Computed values

TiMoN₂ [P3̄m1, No. 164], (101̄0) slab, 9.8 Å slab by r²SCAN -> electronic density of states near the Fermi level (within about 0.2 eV) 0.414 states/eV per atom